DFT results

## AgAu2Cu5 (space group Cmmm)
PET-MAD-S 1.6 (machine-learned potential) results
energy of formation: 0.00 eV per atom

## CdZn4Se2Te3 (space group R3m, No. 160), under uniaxial strain of +2% in the [1-100] direction
Stillinger-Weber (force field) results
volume: 27.1 Å³ per atom

## ordered ZnSe0.4Te0.6 (space group R3m, No. 160)
HSE06 hybrid DFT results
calculated band gap: 1.55 eV

## ZnIn2S2TeSe (space group P1, No. 1)
DFT (PBEsol) results
remark: doubtful
mean electronic relative permittivity: 8.036
long-wavelength refractive index (mean over directions): 2.835

## Ni2AgGa (space group I4/mmm)
DFT (PBEsol) results
energy of formation: -0.12 eV per atom

## Rb2PbZnF6 (space group Fm-3m, No. 225), P = 2.5 GPa
vdW-DF results
calculated smallest direct gap: 5.061 eV

## InGa3P2Sb2 (space group Pm, No. 6)
DFT (PBEsol) results
volume: 25.3 Å³ per atom

## Ag3Al5 (space group Pmm2, No. 25)
EAM (force field) results
remark: without LO-TO splitting
top optical phonon: 272 cm⁻¹

## Rb2AuAgSe2 (space group C2/m)
BEEF-vdW results
bulk modulus: 14 GPa

## Be2SnPbSb4 (space group I-4)
PET-OMAD-S (machine-learned potential) results
bulk modulus: 49 GPa

## YNiRh (space group P-6m2), on the lattice of YNiCu
r2SCAN meta-GGA results
net moment: 0.00 μB per atom

## Sn5GeSi3C (space group Cm, No. 8), under biaxial strain of -4.5% in the (001) plane, other dimensions fixed
HSE06 hybrid DFT results
density of states within about 0.2 eV of the Fermi level: 0.041 states/eV per atom
energy relative to the unstrained cell: 56.83 meV/atom
mean in-plane stress, positive in tension: -9.005 GPa